Computed values

Compound	System	Functional	Remark	Energy change from the bare film (per pair of charges put on the faces, taking up H2O, negative if favorable) [eV]
unsupported 6-cation-layer (001) slab cleaved from ferroelectric o-Hf0.5Zr0.5O2 (Pca21)	polar axis c, Hf and Zr in alternate planes, at -3% biaxial strain, with 1 × (OH⁻ added on the positive face and H⁺ added on the negative face) per 25 Å² cell	HSE06 on r2SCAN+rVV10 geometries	not checked against measurements; rough, as the bare film leaves this phase	-0.265